DFT results

Compound, Symmetry, Case, Functional, Cell volume per atom [A^3/atom]
NaLiMgZrSe4, P2/m, -1.5% uniaxial strain along [100], CHGNet 0.3.0 (machine-learned potential), 22.5